Within CCSD(T)//ωB97X-D3(BJ), the gas-phase ligand exchange Rh(CH2CHCH2)(CO)2 + GeH4 → RhH(CO)2 + GeH3CH2CHCH2 (remark: not checked against measurements; its basis overbinds saddles with such heavy atoms, so the barrier is probably too low) is found to have a relative enthalpy ΔH of the singlet TS in step 2 of 2 at 298 K (separated reactants as zero) of 58.5 kJ mol⁻¹.

Within PBE0-D3(BJ)//ωB97X-D3(BJ), the gas-phase protolysis Ti(N(CH3)2)3Cp + HI → Ti(N(CH3)2)2CpI + HN(CH3)2 (remark: the same calculation in ωB97M-V missed its lab check on activation energies) is found to have a relative enthalpy ΔH of the singlet TS in step 2 of 2 at 298 K (separated reactants as zero) of -99.5 kJ mol⁻¹.

Within ωB97M-V//ωB97X-D3(BJ) (ωB97X-V for some structures), the gas-phase ligand exchange RuHF4 + BH3 → RuH2F3 + BH2F (remark: not checked against measurements; a lower saddle may exist) is found to have a H(TS) − H(separated reactants) at 298 K, quartet path, step 2 of 2 of -42.7 kJ mol⁻¹.

the gas-phase ligand exchange Ni(Me-amd)2 + SiH2Cl2 → Ni(Me-amd)Cl + SiH2ClN(C(CH3)(NCH3))(CH3) (Me-amd: N,N'-dimethylacetamidinate) was studied in r²SCAN-D4//ωB97X-D3(BJ) (remark: not checked against measurements; the saddle lies below the separated products; spin-contaminated; part of the path wasn't followed, so the barrier may be higher), where its singlet TS enthalpy at 298 K with respect to the isolated reactants equals -13.2 kJ mol⁻¹.

the ligand swap between (COD)PtH(CH3) and SiH4 in the gas phase, forming (COD)PtH2 + SiH3CH3 (cod: 1,5-cyclooctadiene) was studied in r²SCAN-D4//ωB97X-D3(BJ) (remark: not checked against measurements), where its relative enthalpy ΔH of the singlet TS in step 2 of 2 at 298 K (separated reactants as zero) equals 76.3 kJ mol⁻¹.

Within ωB97M-V//ωB97X-D3(BJ), the gas-phase ligand exchange CoCp2 + Al(CH3)3 → Co(CH3)Cp + Al(CH3)2Cp (remark: not checked against measurements) is found to have a H(TS) − H(separated reactants) at 298 K, quartet path, step 1 of 2 of 16.4 kJ mol⁻¹.

the gas-phase ligand exchange NiCl2 + Al(C2H5)3 → Ni(C2H5)Cl + Al(C2H5)2Cl was studied in r²SCAN-D4//ωB97X-D3(BJ) (remark: not checked against measurements), where its relative enthalpy ΔH of the singlet TS in step 2 of 2 at 298 K (separated reactants as zero) equals -130.7 kJ mol⁻¹.

Within PW6B95-D3(BJ)//ωB97X-D3(BJ), the gas-phase ligand exchange VOCl3 + Al(C2H5)3 → VO(C2H5)Cl2 + Al(C2H5)2Cl (remark: not checked against measurements; a lower saddle may exist; one step's saddle wasn't found in DFT) is found to have a relative enthalpy ΔH of the singlet TS in step 1 of 2 at 298 K (separated reactants as zero) of -30.9 kJ mol⁻¹.

Within PBE0-D3(BJ)//ωB97X-D3(BJ), the gas-phase oxidative addition Ru(CH3)Cp(CO) + CH4 → RuH(CH3)2Cp(CO) (remark: the same calculation in ωB97M-V missed its lab check on activation energies; one step's saddle wasn't found in DFT) is found to have a relative enthalpy ΔH of the singlet TS in step 2 of 2 at 298 K (separated reactants as zero) of 5.1 kJ mol⁻¹.

the gas-phase oxidative addition Ir(Me-amd)(CO) + H2 → IrH2(Me-amd)(CO) (Me-amd: N,N'-dimethylacetamidinate) was studied in PBE0-D3(BJ)//ωB97X-D3(BJ) (remark: the same calculation in ωB97M-V missed its lab check on activation energies; a lower saddle may exist), where its relative enthalpy ΔH of the singlet TS in step 2 of 2 at 298 K (separated reactants as zero) equals -125.0 kJ mol⁻¹.

the bimolecular gas-phase exchange ReF6 + AlH(CH3)2 → ReHF5 + Al(CH3)2F was studied in ωB97M-V//ωB97X-D3(BJ) (remark: not checked against measurements; strong spin-orbit coupling is left out), where its relative enthalpy of the transition state at 298 K, doublet path, step 2/2, versus separated reactants equals -134.6 kJ mol⁻¹.

Within PBE0-D3(BJ)//ωB97X-D3(BJ), the bimolecular gas-phase exchange Co(CH2CHCH2)(CO)3 + TiCl4 → CoCl(CO)3 + Ti(CH2CHCH2)Cl3 (remark: not checked against measurements) is found to have a relative enthalpy ΔH of the singlet TS in step 2 of 2 at 298 K (separated reactants as zero) of 90.2 kJ mol⁻¹.